Computed values

Al3B2As5 (Imm2)
functional: GGA-PBEsol
hole mass (harmonic mean over directions): 0.247 m_e
shear modulus (Hill average): 56.09 GPa
Young's modulus (Hill average): 138.8 GPa
Poisson's ratio (Hill average): 0.237
Vickers hardness (empirical estimate): 8.469 GPa

BaHgSe2 (Amm2)
functional: EV93
hole mass (harmonic mean over directions): 0.801 m_e